1. hexagonal HfPtGa (P-62c), (11-22)-oriented surface: DFT-r2SCAN surface energy 1.77 J/m2
2. K2NiF4-type K2CoF4 (I4/mmm): DFT-r2SCAN volume 15.3 Å³/atom
3. rhombohedral Sr2FePtO6 (R-3): DFT-HSE06 volume 12.1 Å³/atom
4. gasparite-(La) (LaAsO4), (001)-oriented surface: DFT-r2SCAN surface energy 0.65 J/m2
5. cubic MnFeCo2 (Fm-3m): DFT-r2SCAN net moment 2.27 μB/atom
6. Ba5Sb3H (I4/mcm): DFT-HSE06 calculated band gap 1.24 eV
7. tetragonal V5Mn4Os (P4/mmm): DFT-r2SCAN bulk modulus 111 GPa
8. chalcopyrite CuGaSe2: AFQMC on cohesion (with the RPA's size correction) cohesive energy by AFQMC 3.58 eV per atom, share of the cohesive energy that comes from correlation 47 %; vs observed: cohesive energy = 3.456 eV per atom (mass spectrometry)